crystal & symmetry & case & theory & remark & isotropic ⁹¹Zr HFCC [MHz] \\
\hline
m-zirconium(IV) oxide & - & N$_{\mathrm{O}}$–N$_{\mathrm{O}}$, charge -1, spin 1/2, on the O site with 4 Zr at a mean 2.21 Å and the O site with 4 Zr at a mean 2.21 Å, about Ci symmetry, nucleus: Zr with 5 O at 2.07 to 2.30 Å and 2 N at 2.12 to 2.26 Å, 2.12 Å from the atom with the most spin, mean of 2 alike & r²SCAN on HSE06 geometries & this charge is never the stable one; the isotropic part is numerically unsure by about 3 MHz; the isotropic part lacks core polarization; in a test radical the isotropic part was over 25% off the all-electron value & 8.14 \\
hafnium zirconate & Pc & W$_{\mathrm{Hf}}$–Y$_{\mathrm{Hf}}$, polar orthorhombic phase, Hf and Zr in alternate (001) planes, charge -1, spin 1, about C1 symmetry, nucleus: Zr with 7 O at 2.05 to 2.24 Å, 3.43 Å from the atom with the most spin & PBEsol on HSE06 geometries & hardly checked against measurements for such a metal; the isotropic part is numerically unsure by about 3 MHz; the isotropic part lacks core polarization & -9.49 \\